Computed values

Q: What does PBE0-D3(BJ)//ωB97X-D3(BJ) give for the gas-phase dissociative ionization e⁻ + Ir(allyl)(CO) → Ir(CO) + allyl⁺ + 2 e⁻ (remark: not checked against measurements)?
A: The reaction threshold energy from thermochemistry at 0 K is 11.14 eV.